With r²SCAN, we obtain for interstitial H in amorphous In-Ga-Zn oxide (In:Ga:Zn = 1:1:4) (remark: a learned potential made the glass; not checked against measurements; some of its traps are shallow in r2SCAN, and may ionise in a larger cell) a SD over sites of E(OH beside 2 trapped e⁻) − E(hydride) at q = -1 of 0.37 eV.